Within rev-vdW-DF2, the band of the Si-O stretch of OH bonded to Si (mixed with the bend of OH bonded to Si; motion of the slab's own bonds; 5 modes per cell) at the reacting site before the step Y-O-H* + HfCl4 → Y-O-HfCl3* + HCl (earlier: YCp3 binds at O-H and loses Cp as CpH, then H2O replaces the grafted group's Cp with OH, releasing CpH (twice)) on hydroxylated α-cristobalite SiO₂(101) (single silanols, 4.9 OH/nm²) (1.6 nm² cell) (remark: not checked against measurements; one OH had gained or lost an atom beforehand, which the equation doesn't show) is found to have an infrared intensity (per cell, field normal to the surface) of 270 km/mol. Within rev-vdW-DF2, the band of the umbrella of CH3 bonded to Si (2 modes per cell) at the reacting site after the step O-H* + O-SiMe2(NMe2)* → (O)2SiMe2* + HNMe2 (earlier: SiMe2(NMe2)2 binds at O-H and loses NMe2 as HNMe2) on a-InGaZnO₄ surface at a coverage of 6.9 OH/nm² (1.2 nm² cell) (remark: not checked against measurements; one small patch, and a learned potential made the glass; the product may have lower forms) is found to have an infrared intensity (per cell, field normal to the surface) of 27 km/mol. The band of the rock of NH2 bonded to Si (mixed with the bend of NH bonded to two Si; the lower in wavenumber of 2 such; one mode per cell) at the reacting site before the step N-MoF5* + N2H4 → N-MoF4(NHNH2)* + HF (earlier: MoF6 binds at N-H and loses F as HF; one surface proton had also moved) on β-Si₃N₄(0001) with NH₂ and NH coverages of 6.0 and 6.0 nm⁻² (1.5 nm² cell) was studied in PBEsol (remark: not checked against measurements), where its infrared intensity (per cell, field normal to the surface) equals 1.0 km/mol. The band of the Al-O stretch of OH bonded to two Al and Mo (mixed with the Al-O stretch of O bonded to two Al and Mo; one mode per cell) at the reacting site after the step O-H* + O-MoF5* → (O)2MoF4* + HF (earlier: MoF6 binds at O-H and loses F as HF) on (0001)-oriented α-Al₂O₃ with a hydroxylated surface (15.3 bridging OH sites/nm²) (1.4 nm² cell) was studied in PBEsol (remark: not checked against measurements; the product may have lower forms; less sure, as it couples to atoms that were held), where its infrared intensity (per cell, field normal to the surface) equals 8.5 km/mol. The band of the bend of NH bonded to Ga and Si (the lower in wavenumber of 2 such; one mode per cell) at the reacting site after the step N-H* + SiMe3(NMe2) → N-SiMe3* + HNMe2 on (101̄0) surface of GaN with one NH₂ group bonded to each outermost gallium and one hydrogen atom to each outermost nitrogen (1.0 nm² cell) was studied in PBEsol (remark: not checked against measurements; another conformer than in r2SCAN+rVV10; the product may have lower forms), where its infrared intensity (per cell, field normal to the surface) equals 3.6 km/mol. The band of the bend of SiH bonded to Ge and two Si (2 modes per cell) beside the reacting site before the step BH3(g) → BH2* + H* (at two bonded surface atoms (bare Ge and bare Ge)) on Si(110) with adsorbed H covering the rest of the surface (1.3 nm² cell) was studied in rev-vdW-DF2 (remark: not checked against measurements), where its infrared intensity (per cell, field normal to the surface) equals 1.3 km/mol. Within rev-vdW-DF2, the band of the skeletal bend at C bonded to O, two Ru and W (mixed with the W-C stretch of C bonded to O and W; the 2nd highest in wavenumber of 3 such; one mode per cell) at the reacting site after the step W(CO)6 → W(CO)5* + CO* on clean (0001) surface of ruthenium (1.0 nm² cell) (remark: not checked against measurements; the product may have lower forms) is found to have an infrared intensity (per cell, field normal to the surface) of 0.4 km/mol. Within PBEsol, the band of the free N-H stretch of hydrogen-bonded NH2 bonded to Al (one mode per cell) at the reacting site before the step N-H* + N-Hf(NH2)3* → (N)2Hf(NH2)2* + NH3 (earlier: HfCl4 binds at N-H and loses Cl as HCl, then NH3 replaces the grafted group's Cl with NH2, releasing HCl (three times)) on AlN(10-10), with one NH2 on each top Al and one H on each top N (0.9 nm² cell) (remark: not checked against measurements; another conformer than in r2SCAN+rVV10) is found to have an infrared intensity (per cell, field normal to the surface) of 0.1 km/mol. Within PBEsol, the band of the Hf-F stretch of F bonded to two Hf (mixed with the antisymmetric Hf-F stretch of F bonded to three Hf; the higher in wavenumber of 2 such; 9 modes per cell) on fluorinated monoclinic HfO2(-111), with 18.3 F per nm² (1.3 nm² cell) (remark: not checked against measurements) is found to have an infrared intensity (per cell, field normal to the surface) of 53 km/mol. Within r²SCAN+rVV10, the band of the umbrella of CH3 bonded to three Mo (mixed with the antisymmetric deformation of CH3 bonded to three Mo; one mode per cell) at the reacting site after the step GaMe3 → GaMe2* + Me* on clean (110) surface of molybdenum (1.1 nm² cell) (remark: not checked against measurements; the product may have lower forms) is found to have an infrared intensity (per cell, field normal to the surface) of 11 km/mol.